Calculations on Ba4MgAg [P4/mmm] with r2SCAN yield a λ_dip (reflectance) of 510 nm and a reflectivity at the dip wavelength of 38 %.
Calculations on tetragonal NbPd2Al3 [P4/mmm, #123] with r2SCAN yield a λ_dip (reflectance) of 430 nm and a reflectivity at the dip wavelength of 44 %.
Calculations on orthorhombic Ca2LaGe4 [Immm, #71] with r2SCAN yield a λ_dip (reflectance) of 630 nm and a reflectivity at the dip wavelength of 31 %.
Calculations on tetragonal Fe2Co [P4/mmm, #123] with r2SCAN yield a λ_dip (reflectance) of 420 nm and a reflectivity at the dip wavelength of 51 %.